Calculated properties

Sr/Mo co-substituted Pca2₁ HfO2 (Sr on 6.25% of cation sites, Mo on 6.25% of cation sites), stress-free, Hf28Sr2Mo2O64 SQS supercell, one configuration by DFT (LDA) (remark: not checked against measurements) → mean optical permittivity 5.44
oxygen vacancy (V_O) close to the interface between amorphous ZrO2 and amorphous Al2O3, 1.9 Å into the amorphous Al2O3 from interface 1, total charge 0, reaction: the O vacancy + H2 → 2 H on its cations by r²SCAN+rVV10 (remark: one path at one site in one model; not checked against measurements) → forward barrier 1.11 eV, reverse barrier 2.37 eV, reaction energy (final less initial state) -1.26 eV